DFT results

With r²SCAN+rVV10, we obtain for monoclinic C₉H₆CoN₈O₂ (C2) a mean Bader charge on cobalt atoms of 1.45 e, a mean Bader charge on carbon atoms of 1.00 e, a mean Bader charge on oxygen atoms of -0.62 e, a mean Bader charge on nitrogen atoms of -1.25 e and a mean Bader charge on hydrogen atoms of 0.14 e.
With r²SCAN+rVV10, we obtain for monoclinic CuAgSe (Cm) a minimum copper–selenium bond distance d_min of 2.29 angstrom, a minimum silver–selenium bond distance d_min of 2.63 angstrom and a minimum silver–copper bond distance d_min of 2.71 angstrom.
Calculations on tetragonal Al₄Au₄Ba (I4/m) with r2SCAN meta-GGA yield a R(450 nm) of 60 %, a R(550 nm) of 59 %, a R(633 nm) of 61 % and a R(650 nm) of 61 %.
Calculations on rhombohedral RbVS₂O₈ (R3̄) with r²SCAN+U yield a minimum sulfur–oxygen bond distance d_min of 1.45 angstrom, a minimum vanadium–oxygen bond distance d_min of 2.01 angstrom and a minimum rubidium–oxygen bond distance d_min of 2.97 angstrom.
With r2SCAN meta-GGA, we obtain for tetragonal Al₆CoSr (P4/mmm) a volume of 18.9 Å³/atom.
With r2SCAN meta-GGA, we obtain for orthorhombic NiSc₂Y (Cmcm) a calculated energy gap of 0.00 eV.
With r2SCAN meta-GGA, we obtain for monoclinic Ga₄Co₂Y₃ (C2/m) a normalized volume derivative of the magnetic moment, (V/M)(dM/dV) of 1.10 and a bulk modulus of 82.5 GPa.
Calculations on monoclinic PtMgCa₂O₆ (C2/m) with r2SCAN meta-GGA yield a calcium electric field gradient (V_zz) of -2.56 ×10²¹ V/m², an asymmetry parameter of the electric field gradient at Ca of 0.42, a modulus of the calcium nuclear quadrupole coupling e²Qq/h of 2.52 MHz, a highest ν_NQR(Ca) of 0.531 MHz, a magnesium electric field gradient (V_zz) of -0.25 ×10²¹ V/m² and an asymmetry parameter of the electric field gradient at Mg of 0.23.